DFT results

Formula  System  Method  Remark  Result
TaCo2Ga/4H-SiC(0001) interface  -  r2SCAN with HSE06 band edges  this method failed its lab check  electron barrier 1.05 eV; hole barrier 2.09 eV
NbSn2/SiGe(110) interface  -  r2SCAN with HSE06 band edges  this method failed its lab check  electron barrier 0.63 eV; hole barrier 0.40 eV
trigonal gallium arsenate (0001) contacted by cubic scandium trialuminide (111)  -  r2SCAN+rVV10 with HSE06 band edges  this method failed a lab check: a barrier's change between two metals on one substrate  electron barrier 0.35 eV; hole barrier 4.96 eV
trigonal magnesium antimonide (0001) contacted by hexagonal Nb5N6(0001)  -  r2SCAN+rVV10 with HSE06 band edges  this method failed a lab check: a barrier's change between two metals on one substrate  electron barrier 0.03 eV; hole barrier 0.49 eV
MoSi2(001)/Si(110) interface with Pt substituted for Mo  incorporated dose: 1.59x10^14 at/cm2  r²SCAN  a lone dopant may differ; an idealized interface; this method failed its lab check  electron barrier 0.56 eV; hole barrier 0.22 eV
P6/mmm ThNi2(10-11) on Pnnm InS(100)  -  r2SCAN+rVV10 with HSE06 band edges  this method failed a lab check: a barrier's change between two metals on one substrate  electron barrier -0.09 eV; hole barrier 1.98 eV
film of tin(100) on tantalum pentoxide (111)  -  r2SCAN+rVV10 with HSE06 band edges  -  electron barrier 1.14 eV
film of indium(101) on magnesium silicon nitride (010)  -  r2SCAN+rVV10 with HSE06 band edges  -  electron barrier 2.86 eV
YCu2/H-terminated diamond(110) interface  -  r2SCAN with HSE06 band edges  this method failed its lab check  electron barrier 3.72 eV; hole barrier 1.57 eV
strontium/zinc sulfide (110) interface  -  r2SCAN with HSE06 band edges  this method failed a lab check: a barrier's change between two contacts on one III–V crystal; this method failed a lab check: a barrier's change between two nitrides or other such compounds on Si or Ge  electron barrier 0.69 eV; hole barrier 2.66 eV
orthorhombic calcium sulfate (001) contacted by hexagonal lanthanum(0001)  -  r2SCAN+rVV10 with HSE06 band edges  this method failed a lab check: a barrier's change between two metals on one substrate  electron barrier 2.05 eV; hole barrier 6.17 eV
rhombohedral aluminum fluoride (01-12) contacted by fcc copper(110)  -  r2SCAN+rVV10 with HSE06 band edges  this method failed a lab check: a barrier's change between two metals on one substrate  electron barrier 2.01 eV; hole barrier 8.74 eV